{"compound": "chlorinated monoclinic HfO2(-111), with 9.2 Cl per nm²", "system": "reaction Hf(OCH3)2* + 2 Cl* → Hf vacancy + HfCl2(OCH3)2(g) at a top Hf atom (originally bonded to 4 O and 3 Cl), 1.31 nm² cell", "method": "rev-vdW-DF2//r2SCAN+rVV10", "remark": "not checked against measurements; includes the strain of a crowded layer; may include a rearrangement of the surface", "energy to desorb the etch product [eV]": 1.81}
{"compound": "α-AlF₃(011̄2) at its fivefold-coordinated site", "system": "reaction Al(NH3)2* + 3 F* → Al vacancy + AlF3(NH3)2(g) at a top Al atom (originally bonded to 5 F), 1.92 nm² cell", "method": "rev-vdW-DF2//r2SCAN+rVV10", "remark": "not checked against measurements; a state may be metastable", "energy to desorb the etch product [eV]": 4.12}
{"compound": "bare alpha-Al₂O₃(0001)", "system": "reaction Al(CF3COO)3* + 3 H* (on O) → Al vacancy holding 3 H + Al(CF3COO)3(g) at a top Al atom (originally bonded to 3 O), 1.37 nm² cell", "method": "RPBE//r2SCAN+rVV10", "remark": "not checked against measurements; a state may be metastable", "energy to desorb the etch product [eV]": 3.53}